Crystal & Space group & Case & Method & Remark & Argon Bader net charge at a total defect charge of +4 [e] \\
\hline
Al7 B1 N8 & Cm & Ar interstitial, chemically ordered alloy & DFT-r2SCAN & this charge state isn't settled & -0.12 \\